Calculated properties

Compound, Case, Method, Remark, Ionization energy (IE) from the bulk VBM to the mean vacuum level of the two faces [eV]
a free-standing (001) film of 4 cation layers cut from non-polar orthorhombic (Pbcn) HfO2, "indexed on a 4.9 × 5.7 × 5.2 Å cell, bare", r²SCAN+rVV10, the same calculation in HSE06 missed its lab check; the k-mesh can miss a band edge, 7.69